Crystal, Symmetry, System, Theory, Result
triclinic Fe5Mn2 (010), P-1, 10.6 Å film, r²SCAN, workfunction 3.82 eV
tetragonal Fe2Sm2O3Se2 (100), I4/mmm, 3.9 Å film, PBEsol+DMFT, largest paramagnetic-state d-shell local moment at long times 3.771 μ_B; maximum equal-time d-shell moment 3.809 μ_B
monoclinic BiAgBaTe3 (010), P2_1/m, 6.8 Å film, HISS, CBM depth below vacuum 3.55 eV
tetragonal Rh3Hf2Y (101), P4/mmm, 9.2 Å film, HISS, DOS near E_F (about ±0.2 eV) 0.433 states/eV per atom
gamma-molybdenum monocarbide, P-6m2, "Ge dopant on a Mo site, 1 in 18", HSE, DOS near E_F (about ±0.4 eV) 0.205 states/eV per atom
cubic Zn3Pt, Pm-3m, "neutral vacant Zn site, 32-atom cell", rev-vdW-DF2, DOS near E_F (about ±0.4 eV) 0.316 states/eV per atom
monoclinic Ga6N3P2As, Pm, "neutral vacant P site (site 1 of 2), 24-atom cell", N12, DOS near E_F (about ±0.4 eV) 0.131 states/eV per atom
V2CrB6, P6/mmm, "(10-10) surface, 4.4 Å film", r²SCAN, workfunction 5.48 eV